We ran DFT (PBEsol) on the (10-10) surface of LaY2In6 in P6/mmm (7.4 Å film) and found that its work function is 4.14 eV.
We ran DFT (PBEsol) on the (110) surface plane of La$_{2}$MgCa in P4mm (d$_{slab}$ = 5.2 Å) and found that its density of states within about 0.2 eV of the Fermi level is 1.448 states/eV per atom.
When AgNiPt$_{4}$ in P4/mmm is calculated with HISS, the density of states within about 0.2 eV of the Fermi level is 0.366 states/eV per atom, the spin polarisation near the Fermi level is -16.26 % and the largest spin moment on one atom is 1.393 μB.
When the (100) surface plane of CdSr$_{2}$Sb$_{2}$ in Cmc2$_{1}$ (d$_{slab}$ = 9.5 Å) is calculated with HSE06 hybrid DFT, the theoretical band gap is 1.05 eV.
When CuAuTiHf in P4mm is calculated with TM, the density of states within about 0.4 eV of the Fermi level is 0.558 states/eV per atom.
We ran DFT (PBEsol) on a (001) film of NbTi$_{2}$Ge$_{6}$ (approximately 14 Å in thickness, {0001}-oriented in the parent hexagonal frame, zirconium in place of the outermost titanium) and found that its mean distance to the nearest neighbour is 2.674 Å, its height between the outermost atoms is 11.51 Å and its distance from a replaced site to the nearest atom of the rest of the film is 2.748 Å.
When the neutral Se$_\text{Ni}$ defect (4-fold site) in Ni$_{5}$AgSe$_{8}$ in I$\bar{4}$m2 (28-atom supercell, referenced to the pure elements) is calculated with HSE06 hybrid DFT (remark: doubtful: it includes the strain energy of another functional's geometry), the formation energy is 1.41 eV.
When a sheet of BSe in P-3m1 (3 layers) is calculated with DFT-LDA, the mean electron effective mass is 0.33 m_e.
We ran HSE06 hybrid DFT on the (100) surface plane of GaBaLiP$_{2}$ in C2/m (d$_{slab}$ = 21.6 Å) and found that its ionization energy is 3.65 eV.
When the (11$\bar{2}$0) surface plane of LiNbO3-type SnMgO$_{3}$ (d$_{slab}$ = 10.5 Å) is calculated with r2SCAN meta-GGA, the electron affinity is 5.35 eV.
When the (110) surface plane of Mo$_{4}$BSi in P4/mcc (d$_{slab}$ = 8.1 Å) is calculated with HSE12s, the density of states within about 0.2 eV of the Fermi level is 0.575 states/eV per atom.
We ran r2SCAN0 on GaO in Immm and found that its theoretical band gap is 4.17 eV.
We ran DFT (PBEsol) on Ag9PdCu6 in R3m (middle pair) (remark: doubtful) and found that its density of states within about 0.4 eV of the Fermi level is 0.265 states/eV per atom.
When BiTi$_{2}$Sc$_{2}$Sb in I4mm is calculated with r2SCAN+rVV10, the density of states within about 0.4 eV of the Fermi level is 1.049 states/eV per atom.
We ran HISS on the (100) surface plane of Ga$_{2}$Pd$_{7}$Sc in I4/mmm (d$_{slab}$ = 4.0 Å) and found that its theoretical band gap is 0.00 eV.
When FeSbTe in P21/c is calculated with HSE12, the theoretical band gap is 0.86 eV.
We ran HISS on the (110) surface plane of Ir$_{3}$Ru in P4/mmm (d$_{slab}$ = 5.7 Å) and found that its work function is 5.31 eV.
We ran DFT (PBEsol) on AuCo$_{8}$ in I4/mmm and found that its theoretical band gap is 0.00 eV.
When the neutral Se$_\text{i}$ defect in SnGe$_{7}$Se$_{7}$Te in Pmm2 (cell size N$_{atoms}$ = 32) is calculated with HSE06 hybrid DFT, the theoretical widest gap near the Fermi level is 0.421 eV and the theoretical gap between filled and empty levels is 0.421 eV.
When the (100) surface plane of WZn$_{2}$MgN$_{4}$ in I$\bar{4}$2m (d$_{slab}$ = 7.0 Å) is calculated with HSE06 hybrid DFT, the theoretical band gap is 1.00 eV.
We ran optB88-vdW on O substituting for N (site 2 of 2) in Ti8Al4CN3 in P-3m1 (16.7% O) and found that its density of states within about 0.4 eV of the Fermi level is 0.467 states/eV per atom.
When the (100) surface of Al2BAs3 in Imm2 (11.2 Å film) is calculated with HISS+SOC, the ionization energy is 5.88 eV.
We ran HSEsol+SOC on the (100) surface of Ge2STe in P21/m (11.5 Å film) and found that its ionization energy is 4.82 eV.
When the Sb$_\text{Sn}$ defect in SnAg$_{5}$Mg$_{6}$ in Immm (1 of 4 replaced) is calculated with r2SCAN+SOC, the density of states within about 0.4 eV of the Fermi level is 0.260 states/eV per atom.
We ran r2SCAN meta-GGA on the neutral V$_\text{Be}$ defect (site 3 of 3) in NbBe$_{3}$ in R$\bar{3}$m (supercell of 48 atoms, under niobium-rich conditions) and found that its formation energy is 2.45 eV.
When the (100) surface plane of TlNa$_{2}$PO$_{4}$ in I$\bar{4}$2m (d$_{slab}$ = 14.1 Å) is calculated with r2SCAN meta-GGA, the electron affinity is 3.17 eV.
When the Sn$_\text{Al}$ defect in purple plague (Al$_{2}$Au) (1 of 16 replaced) is calculated with PET-MAD-S 1.6 (machine-learned potential), the substitution energy is 0.81 eV.
When the (001) surface plane of Cu$_{3}$Ni in Pmmn (d$_{slab}$ = 8.6 Å) is calculated with BEEF-vdW, the density of states within about 0.2 eV of the Fermi level is 0.438 states/eV per atom.
When a neutral N vacancy (site 4 of 4) in Ta3Nb2CN4 in P3m1 (40-atom cell, from the pure elements) is calculated with r2SCAN meta-GGA, the formation energy is 4.30 eV.
When RhTa$_{5}$ in P4/mmm is calculated with r2SCAN+rVV10, the density of states within about 0.4 eV of the Fermi level is 0.770 states/eV per atom.
When Pd substituting for Nb (3-fold site) in Ba5Nb4O15 in P-3m1 (1 in 4) is calculated with r2SCAN+rVV10 (remark: doubtful: it includes the strain energy of another functional's geometry), the substitution energy is 9.98 eV.
When the (101) surface of Hg2SiS4 in I-42m (15.1 Å film) is calculated with DFT-LDA, the electron affinity is 4.98 eV.